Relaxed structures from a DFT study of SiHCl3 adsorbed on Co/Si-terminated CoSi(100) precovered with 13.7 Si per nm²

They can include metastable forms and reference structures, such as a clean host or a free molecule. Learned potentials proposed many of the starting structures, and made any amorphous part.

A slab (Cl3Co48HSi65), relaxed in rev-vdW-DF2 with the first 48 atoms held:
117
Lattice="12.4992 0 0 -3.1248 9.3744 0 0 0 27.5" pbc="T T F"
Co 0 2.219 6
Co 6.25 2.219 6
Co 3.125 5.344 6
Co 9.374 5.344 6
Co 0 8.469 6
Co 6.25 8.469 6
Si 0.983 0 6.055
Si 7.232 0 6.055
Si 4.107 3.125 6.055
Si 10.357 3.125 6.055
Si 0.983 6.25 6.055
Si 7.232 6.25 6.055
Si 4.687 0.58 6.874
Si 10.937 0.58 6.874
Co 2.468 1.562 6.929
Co 8.718 1.562 6.929
Si 1.562 3.704 6.874
Si 7.812 3.704 6.874
Co -0.657 4.687 6.929
Co 5.593 4.687 6.929
Si -1.562 6.829 6.874
Si 4.687 6.829 6.874
Co 2.468 7.812 6.929
Co 8.718 7.812 6.929
Co 4.687 2.468 8.21
Co 10.937 2.468 8.21
Co 1.562 5.593 8.21
Co 7.812 5.593 8.21
Co -1.562 8.718 8.21
Co 4.687 8.718 8.21
Si 0.58 1.562 8.264
Si 6.829 1.562 8.264
Si 3.704 4.687 8.264
Si 9.954 4.687 8.264
Si 0.58 7.812 8.264
Si 6.829 7.812 8.264
Co 5.344 0 9.138
Co 11.594 0 9.138
Si 3.125 0.983 9.084
Si 9.374 0.983 9.084
Co 2.219 3.125 9.138
Co 8.469 3.125 9.138
Si 0 4.107 9.084
Si 6.25 4.107 9.084
Co -0.906 6.25 9.138
Co 5.344 6.25 9.138
Si 3.125 7.232 9.084
Si 9.374 7.232 9.084
Co 0.011 2.222 10.406
Co 6.268 2.22 10.405
Co 3.124 5.334 10.436
Co 9.371 5.336 10.434
Co -0.006 8.46 10.431
Co 6.243 8.455 10.429
Si 0.985 0.014 10.504
Si 7.237 0.011 10.505
Si 4.121 3.124 10.468
Si 10.362 3.135 10.482
Si 0.98 6.243 10.487
Si 7.231 6.24 10.479
Si 4.694 0.583 11.261
Si 10.939 0.588 11.263
Si 1.556 3.69 11.297
Si 7.81 3.68 11.305
Co -0.651 4.705 11.349
Co 5.611 4.697 11.349
Si 4.682 6.845 11.298
Si -1.573 6.856 11.294
Co 2.491 7.808 11.31
Co 8.736 7.8 11.309
Co 2.447 1.575 11.361
Co 8.696 1.571 11.374
Co 4.721 2.451 12.579
Co 10.963 2.465 12.589
Si 3.737 4.608 12.67
Co 1.526 5.504 12.654
Co 7.803 5.493 12.663
Si 0.609 7.762 12.73
Si 6.843 7.756 12.72
Co 4.719 8.743 12.727
Co -1.532 8.773 12.726
Si 0.593 1.606 12.846
Si 9.992 4.642 12.753
Si 6.853 1.588 12.858
Co 2.216 9.285 13.448
Co 8.469 9.269 13.425
Si 3.236 0.922 13.451
Si 9.487 0.922 13.461
Co -0.964 6.299 13.499
Si 9.329 7.14 13.455
Si 3.076 7.188 13.463
Si 6.184 4.035 13.591
Si -0.025 4.07 13.584
Co 5.284 6.282 13.551
Co 2.268 3.081 13.687
Co 8.475 3.109 13.725
Si 2.794 5.227 14.818
Si 8.379 5.227 14.923
Si -0.868 7.943 15.11
Si 5.418 7.91 15.149
Si 0.444 0.124 15.21
Si 3.544 9.369 15.265
Si 7.384 9.3 15.527
Si 9.723 2.203 15.62
Si 3.456 2.263 15.62
Si -1.866 5.801 15.637
Si 1.114 9.321 15.555
Si 7.421 2.218 15.692
Si 1.15 2.381 15.69
Si -0.877 3.637 15.798
Si 6.146 5.704 15.762
Si 5.458 3.505 15.928
H 1.085 6.362 16.882
Si 1.327 6.489 18.335
Cl 3.27 7.045 18.66
Cl 0.066 7.897 19.125
Cl 0.989 4.68 19.233

A slab (Cl3Co48HSi65), relaxed in rev-vdW-DF2 with the first 48 atoms held:
117
Lattice="12.4992 0 0 -3.1248 9.3744 0 0 0 27.5" pbc="T T F"
Co 0 2.219 6
Co 6.25 2.219 6
Co 3.125 5.344 6
Co 9.374 5.344 6
Co 0 8.469 6
Co 6.25 8.469 6
Si 0.983 0 6.055
Si 7.232 0 6.055
Si 4.107 3.125 6.055
Si 10.357 3.125 6.055
Si 0.983 6.25 6.055
Si 7.232 6.25 6.055
Si 4.687 0.58 6.874
Si 10.937 0.58 6.874
Co 2.468 1.562 6.929
Co 8.718 1.562 6.929
Si 1.562 3.704 6.874
Si 7.812 3.704 6.874
Co -0.657 4.687 6.929
Co 5.593 4.687 6.929
Si -1.562 6.829 6.874
Si 4.687 6.829 6.874
Co 2.468 7.812 6.929
Co 8.718 7.812 6.929
Co 4.687 2.468 8.21
Co 10.937 2.468 8.21
Co 1.562 5.593 8.21
Co 7.812 5.593 8.21
Co -1.562 8.718 8.21
Co 4.687 8.718 8.21
Si 0.58 1.562 8.264
Si 6.829 1.562 8.264
Si 3.704 4.687 8.264
Si 9.954 4.687 8.264
Si 0.58 7.812 8.264
Si 6.829 7.812 8.264
Co 5.344 0 9.138
Co 11.594 0 9.138
Si 3.125 0.983 9.084
Si 9.374 0.983 9.084
Co 2.219 3.125 9.138
Co 8.469 3.125 9.138
Si 0 4.107 9.084
Si 6.25 4.107 9.084
Co -0.906 6.25 9.138
Co 5.344 6.25 9.138
Si 3.125 7.232 9.084
Si 9.374 7.232 9.084
Co 0.012 2.221 10.405
Co 6.266 2.22 10.406
Co 3.123 5.334 10.438
Co 9.372 5.336 10.433
Co -0.005 8.461 10.432
Co 6.243 8.455 10.428
Si 0.986 0.014 10.505
Si 7.237 0.012 10.505
Si 4.119 3.125 10.472
Si 10.363 3.135 10.48
Si 0.98 6.243 10.486
Si 7.232 6.24 10.477
Si 4.695 0.584 11.263
Si 10.939 0.588 11.262
Si 1.556 3.689 11.297
Si 7.81 3.679 11.303
Co -0.651 4.705 11.347
Si 4.681 6.846 11.297
Si -1.572 6.856 11.294
Co 2.492 7.807 11.311
Co 8.739 7.8 11.308
Co 2.448 1.574 11.362
Co 8.696 1.571 11.373
Co 5.607 4.698 11.352
Co 4.722 2.451 12.585
Co 10.961 2.465 12.586
Si 3.736 4.614 12.684
Co 1.522 5.501 12.654
Co 7.806 5.494 12.656
Si 0.61 7.762 12.733
Si 6.845 7.758 12.715
Co 4.721 8.745 12.726
Co -1.53 8.774 12.729
Si 0.592 1.608 12.843
Si 9.993 4.642 12.751
Si 6.855 1.587 12.859
Co 8.47 9.269 13.423
Si 3.238 0.92 13.453
Si 9.489 0.922 13.461
Co -0.963 6.297 13.497
Co 5.287 6.287 13.548
Si 9.33 7.139 13.455
Si 3.082 7.182 13.464
Co 2.219 9.281 13.451
Si 6.189 4.04 13.584
Si -0.031 4.066 13.587
Co 2.264 3.084 13.687
Co 8.478 3.109 13.722
Si 2.717 5.222 14.822
Si 8.374 5.23 14.918
Si -0.86 7.929 15.121
Si 5.425 7.92 15.135
Si 0.457 0.121 15.199
Si 3.546 9.372 15.27
Si 7.391 9.303 15.526
Si 9.729 2.206 15.617
Si 3.457 2.255 15.614
Si -1.869 5.795 15.627
Si 1.12 9.31 15.56
Si 7.426 2.22 15.691
Si 1.151 2.378 15.694
Si -0.872 3.639 15.809
Si 6.145 5.708 15.763
Si 5.459 3.505 15.9
H 3.612 6.804 17.471
Cl 0.846 6.36 18.261
Si 2.86 6.313 18.644
Cl 3.404 4.381 19.063
Cl 3.267 7.499 20.261

A slab (Cl3Co48HSi65), relaxed in rev-vdW-DF2 with the first 48 atoms held:
117
Lattice="12.4992 0 0 -3.1248 9.3744 0 0 0 27.5" pbc="T T F"
Co 0 2.219 6
Co 6.25 2.219 6
Co 3.125 5.344 6
Co 9.374 5.344 6
Co 0 8.469 6
Co 6.25 8.469 6
Si 0.983 0 6.055
Si 7.232 0 6.055
Si 4.107 3.125 6.055
Si 10.357 3.125 6.055
Si 0.983 6.25 6.055
Si 7.232 6.25 6.055
Si 4.687 0.58 6.874
Si 10.937 0.58 6.874
Co 2.468 1.562 6.929
Co 8.718 1.562 6.929
Si 1.562 3.704 6.874
Si 7.812 3.704 6.874
Co -0.657 4.687 6.929
Co 5.593 4.687 6.929
Si -1.562 6.829 6.874
Si 4.687 6.829 6.874
Co 2.468 7.812 6.929
Co 8.718 7.812 6.929
Co 4.687 2.468 8.21
Co 10.937 2.468 8.21
Co 1.562 5.593 8.21
Co 7.812 5.593 8.21
Co -1.562 8.718 8.21
Co 4.687 8.718 8.21
Si 0.58 1.562 8.264
Si 6.829 1.562 8.264
Si 3.704 4.687 8.264
Si 9.954 4.687 8.264
Si 0.58 7.812 8.264
Si 6.829 7.812 8.264
Co 5.344 0 9.138
Co 11.594 0 9.138
Si 3.125 0.983 9.084
Si 9.374 0.983 9.084
Co 2.219 3.125 9.138
Co 8.469 3.125 9.138
Si 0 4.107 9.084
Si 6.25 4.107 9.084
Co -0.906 6.25 9.138
Co 5.344 6.25 9.138
Si 3.125 7.232 9.084
Si 9.374 7.232 9.084
Co 0.012 2.221 10.406
Co 6.267 2.22 10.406
Co 3.124 5.335 10.438
Co 9.372 5.335 10.433
Co -0.006 8.462 10.431
Co 6.243 8.455 10.428
Si 0.985 0.014 10.506
Si 7.237 0.011 10.505
Si 4.119 3.126 10.472
Si 10.363 3.135 10.481
Si 0.98 6.243 10.487
Si 7.231 6.239 10.478
Si 4.696 0.583 11.263
Si 10.939 0.588 11.262
Si 1.557 3.69 11.298
Si 7.808 3.679 11.303
Co -0.65 4.705 11.347
Si 4.681 6.845 11.297
Si -1.573 6.857 11.292
Co 2.491 7.807 11.311
Co 8.737 7.799 11.307
Co 2.448 1.575 11.363
Co 8.695 1.571 11.372
Co 5.606 4.697 11.352
Co 4.722 2.451 12.582
Co 10.963 2.465 12.586
Si 3.737 4.615 12.688
Si 9.994 4.641 12.749
Co 1.522 5.501 12.655
Co 7.804 5.493 12.657
Si 0.611 7.764 12.733
Si 6.845 7.756 12.717
Co 4.721 8.742 12.724
Co -1.529 8.776 12.731
Si 0.594 1.611 12.842
Si 6.854 1.585 12.859
Co 8.47 9.27 13.42
Si 3.241 0.921 13.454
Si 9.485 0.923 13.457
Co -0.96 6.298 13.492
Si 9.331 7.139 13.454
Si 3.082 7.181 13.462
Co 2.22 9.28 13.452
Si 6.186 4.036 13.591
Si -0.032 4.068 13.594
Co 5.287 6.286 13.552
Co 2.269 3.086 13.691
Co 8.479 3.107 13.718
Si 2.72 5.231 14.833
Si 8.387 5.216 14.912
Si -0.858 7.923 15.126
Si 0.466 0.12 15.186
Si 5.424 7.914 15.15
Si 3.546 9.369 15.273
Si 7.386 9.316 15.512
Si 9.73 2.215 15.614
Si 3.468 2.261 15.613
Si -1.849 5.78 15.615
Si 1.121 9.312 15.562
Si 7.429 2.216 15.691
Si 1.161 2.371 15.692
Si -0.859 3.629 15.824
Si 6.153 5.703 15.752
Si 5.47 3.503 15.929
H 8.447 7.286 17.095
Si 8.559 7.017 18.543
Cl 8.664 4.991 18.859
Cl -2.256 7.923 19.27
Cl 6.909 7.77 19.492

A slab (Cl3Co48HSi65), relaxed in rev-vdW-DF2 with the first 48 atoms held:
117
Lattice="12.4992 0 0 -3.1248 9.3744 0 0 0 27.5" pbc="T T F"
Co 0 2.219 6
Co 6.25 2.219 6
Co 3.125 5.344 6
Co 9.374 5.344 6
Co 0 8.469 6
Co 6.25 8.469 6
Si 0.983 0 6.055
Si 7.232 0 6.055
Si 4.107 3.125 6.055
Si 10.357 3.125 6.055
Si 0.983 6.25 6.055
Si 7.232 6.25 6.055
Si 4.687 0.58 6.874
Si 10.937 0.58 6.874
Co 2.468 1.562 6.929
Co 8.718 1.562 6.929
Si 1.562 3.704 6.874
Si 7.812 3.704 6.874
Co -0.657 4.687 6.929
Co 5.593 4.687 6.929
Si -1.562 6.829 6.874
Si 4.687 6.829 6.874
Co 2.468 7.812 6.929
Co 8.718 7.812 6.929
Co 4.687 2.468 8.21
Co 10.937 2.468 8.21
Co 1.562 5.593 8.21
Co 7.812 5.593 8.21
Co -1.562 8.718 8.21
Co 4.687 8.718 8.21
Si 0.58 1.562 8.264
Si 6.829 1.562 8.264
Si 3.704 4.687 8.264
Si 9.954 4.687 8.264
Si 0.58 7.812 8.264
Si 6.829 7.812 8.264
Co 5.344 0 9.138
Co 11.594 0 9.138
Si 3.125 0.983 9.084
Si 9.374 0.983 9.084
Co 2.219 3.125 9.138
Co 8.469 3.125 9.138
Si 0 4.107 9.084
Si 6.25 4.107 9.084
Co -0.906 6.25 9.138
Co 5.344 6.25 9.138
Si 3.125 7.232 9.084
Si 9.374 7.232 9.084
Co 0.011 2.222 10.406
Co 6.268 2.22 10.405
Co 3.124 5.334 10.436
Co 9.371 5.336 10.434
Co -0.006 8.46 10.431
Co 6.243 8.455 10.429
Si 0.985 0.014 10.504
Si 7.237 0.011 10.505
Si 4.121 3.124 10.468
Si 10.362 3.135 10.482
Si 0.98 6.243 10.487
Si 7.231 6.24 10.479
Si 4.694 0.583 11.261
Si 10.939 0.588 11.263
Si 1.556 3.69 11.297
Si 7.81 3.68 11.305
Co -0.651 4.705 11.349
Co 5.611 4.697 11.349
Si 4.682 6.845 11.298
Si -1.573 6.856 11.294
Co 2.491 7.808 11.31
Co 8.736 7.8 11.309
Co 2.447 1.575 11.361
Co 8.696 1.571 11.374
Co 4.721 2.451 12.579
Co 10.963 2.465 12.589
Si 3.737 4.608 12.67
Co 1.526 5.504 12.654
Co 7.803 5.493 12.663
Si 0.609 7.762 12.73
Si 6.843 7.756 12.72
Co 4.719 8.743 12.727
Co -1.532 8.773 12.726
Si 0.593 1.606 12.846
Si 9.992 4.641 12.753
Si 6.854 1.588 12.858
Co 2.216 9.285 13.447
Co 8.469 9.269 13.425
Si 3.236 0.923 13.451
Si 9.487 0.922 13.461
Co -0.965 6.299 13.499
Si 9.329 7.14 13.455
Si 3.076 7.188 13.463
Si 6.184 4.035 13.591
Si -0.025 4.07 13.584
Co 5.284 6.282 13.551
Co 2.268 3.081 13.687
Co 8.475 3.109 13.724
Si 2.795 5.227 14.818
Si 8.379 5.227 14.923
Si -0.868 7.943 15.11
Si 5.418 7.91 15.149
Si 0.444 0.124 15.21
Si 3.544 9.369 15.265
Si 7.384 9.3 15.527
Si 9.723 2.203 15.62
Si 3.457 2.263 15.62
Si -1.866 5.801 15.637
Si 1.114 9.322 15.554
Si 7.421 2.218 15.692
Si 1.15 2.381 15.69
Si -0.877 3.637 15.798
Si 6.146 5.704 15.762
Si 5.459 3.505 15.928
H 1.083 6.356 16.88
Si 1.319 6.49 18.333
Cl 3.26 7.052 18.662
Cl 0.053 7.899 19.112
Cl 0.982 4.685 19.239

A slab (Cl3Co48HSi65), relaxed in rev-vdW-DF2 with the first 48 atoms held:
117
Lattice="12.4992 0 0 -3.1248 9.3744 0 0 0 27.5" pbc="T T F"
Co 0 2.219 6
Co 6.25 2.219 6
Co 3.125 5.344 6
Co 9.374 5.344 6
Co 0 8.469 6
Co 6.25 8.469 6
Si 0.983 0 6.055
Si 7.232 0 6.055
Si 4.107 3.125 6.055
Si 10.357 3.125 6.055
Si 0.983 6.25 6.055
Si 7.232 6.25 6.055
Si 4.687 0.58 6.874
Si 10.937 0.58 6.874
Co 2.468 1.562 6.929
Co 8.718 1.562 6.929
Si 1.562 3.704 6.874
Si 7.812 3.704 6.874
Co -0.657 4.687 6.929
Co 5.593 4.687 6.929
Si -1.562 6.829 6.874
Si 4.687 6.829 6.874
Co 2.468 7.812 6.929
Co 8.718 7.812 6.929
Co 4.687 2.468 8.21
Co 10.937 2.468 8.21
Co 1.562 5.593 8.21
Co 7.812 5.593 8.21
Co -1.562 8.718 8.21
Co 4.687 8.718 8.21
Si 0.58 1.562 8.264
Si 6.829 1.562 8.264
Si 3.704 4.687 8.264
Si 9.954 4.687 8.264
Si 0.58 7.812 8.264
Si 6.829 7.812 8.264
Co 5.344 0 9.138
Co 11.594 0 9.138
Si 3.125 0.983 9.084
Si 9.374 0.983 9.084
Co 2.219 3.125 9.138
Co 8.469 3.125 9.138
Si 0 4.107 9.084
Si 6.25 4.107 9.084
Co -0.906 6.25 9.138
Co 5.344 6.25 9.138
Si 3.125 7.232 9.084
Si 9.374 7.232 9.084
Co 0.012 2.221 10.405
Co 6.267 2.221 10.406
Co 3.124 5.334 10.437
Co 9.371 5.336 10.434
Co -0.006 8.46 10.43
Co 6.243 8.455 10.43
Si 0.985 0.014 10.504
Si 7.237 0.011 10.506
Si 4.12 3.127 10.472
Si 10.363 3.135 10.481
Si 0.98 6.242 10.485
Si 7.231 6.24 10.48
Si 4.694 0.585 11.259
Si 10.94 0.588 11.263
Si 1.556 3.689 11.297
Si 7.81 3.681 11.305
Co -0.651 4.705 11.347
Si 4.682 6.846 11.298
Si -1.573 6.855 11.293
Co 2.493 7.805 11.308
Co 8.736 7.8 11.31
Co 2.448 1.575 11.359
Co 8.696 1.572 11.374
Co 5.608 4.698 11.353
Co 4.722 2.452 12.584
Co 10.963 2.465 12.586
Si 3.737 4.614 12.685
Co 1.522 5.502 12.653
Co 7.805 5.493 12.663
Si 0.609 7.761 12.729
Si 6.845 7.757 12.721
Co 4.721 8.745 12.73
Co -1.533 8.771 12.723
Si 0.593 1.607 12.843
Si 9.994 4.641 12.753
Si 6.856 1.589 12.857
Si 3.235 0.921 13.445
Co 2.22 9.281 13.437
Co 8.472 9.269 13.426
Si 9.49 0.923 13.461
Co -0.962 6.297 13.498
Si 9.332 7.14 13.457
Si 3.081 7.18 13.46
Si 6.187 4.038 13.592
Si -0.029 4.066 13.588
Co 5.287 6.285 13.552
Co 2.265 3.085 13.687
Co 8.479 3.11 13.725
Si 2.73 5.227 14.828
Si 8.385 5.23 14.924
Si -0.857 7.931 15.119
Si 0.453 0.117 15.207
Si 5.421 7.91 15.154
Si 6.676 -0.001 15.251
Si 1.119 9.318 15.531
Si 7.389 9.301 15.528
Si 9.732 2.207 15.617
Si 3.463 2.261 15.608
Si -1.856 5.796 15.637
Si 7.429 2.219 15.691
Si 1.156 2.374 15.691
Si -0.865 3.637 15.813
Si 6.148 5.704 15.763
Si 5.464 3.502 15.925
Cl 1.903 6.793 18.249
Cl -0.495 9.042 18.887
Cl 5.849 0.54 19.153
Si 1.376 8.393 19.41
H 1.368 7.993 20.831
